formula & space group & case & functional & remark & result \\
\hline
monoclinic Cu3O2Rb & C2/m & temperature: 300 & Boltzmann equation in the hybrid HSE06 & - & average lattice thermal conductivity at 300 K from the Boltzmann transport equation (HSE06) 0.78 W/m-K; lattice contribution to the thermal conductivity at 300 K, minimized over direction (Boltzmann equation, HSE06 hybrid functional) 0.55 W/m-K; lattice thermal conductivity anisotropy ratio κ_max/κ_min at 300 K (BTE, HSE06) 2.11; average phonon linewidth-to-frequency ratio at 300 K from the Boltzmann transport equation with HSE06 2.99 %; wave-like tunneling fraction of κL at 300 K from the Boltzmann transport equation with HSE06 17.35 % \\
KNa4Ca4(AsO4)4F & I4/m & - & r2SCAN meta-GGA & - & mean atomic volume 13.4 Å³/atom \\
monoclinic ordered CdAs0.25P0.75 & P21 & temperature: 600, bands: hse06, carriers: holes, doping: 19 & AMSET without the carriers' screening of phonons (r2SCAN's bands fitted to HSE06's, with spin-orbit coupling) & - & thermoelectric power from AMSET for 10¹⁹ holes/cm³ at 600 K 361 μV/K; p-type PF_max (AMSET, 600 K) 18.5 μW/(cm K²); maximum p-type power factor along the best axis at 600 K from AMSET 22.3 μW/(cm K²); thermoelectric power factor (PF) anisotropy ratio, best/worst axis, with hole doping optimized for the best axis (AMSET, T = 600 K) 1.5; peak p-type ZT at 600 K with an assumed lattice thermal conductivity 0.69 \\
In8AsO8 & Fm-3m & (110) surface & DFT (PBEsol) & - & work function 4.43 eV \\
trigonal MoV2 & P-3m1 & (21-30) face & r2SCAN meta-GGA & - & work function 4.41 eV \\
hexagonal B3Li2Mg & P63/mmc & (20-21) face & r2SCAN+rVV10 & - & surface energy 1.14 J m-2 \\
cubic S8V4Zn & F-43m & carriers: electrons & HSE06 with spin-orbit coupling where it matters & without spin-orbit coupling & me* 4.43 mₑ \\
cubic Cu3Lu4Sn4Zn & P-43m & - & r2SCAN meta-GGA & - & lowest principal value of ρe-ph at 300 K from the r2SCAN functional 18.46 μΩ·cm; ratio of the largest to the smallest principal resistivity calculated with r2SCAN 1.00; ρph(77 K) from Ziman's formula with r2SCAN 3.30 μΩ·cm; temperature coefficient of the phonon-limited resistivity at 300 K in r2SCAN 0.353 % per K; τ_Drude (300 K, r2SCAN) 24.1 fs; Drude plasma frequency calculated with r2SCAN 3.31 eV \\
rhombohedral Be2Mg2N4Ti & R-3m & - & r2SCAN meta-GGA & - & ρ_calc 3.68 g/cm³; energy above the lowest-energy combination of other phases 3 meV/atom; atomization energy per atom 5.24 eV per atom \\
Na3Cu3SeS2 & Cmcm & - & an independent-particle absorption spectrum (r2SCAN+rVV10, shifted to HSE06's gap) & - & optical birefringence at 589 nm 0.517 \\
tetragonal Mn3O8Ta2 & I41/a & (101) face & r2SCAN meta-GGA & may be polar & surface energy 1.18 J m-2 \\
TiTaVO6 & P42nm & - & HSE06, on the structure from r2SCAN & - & high-frequency dielectric constant ε∞ 5.47 \\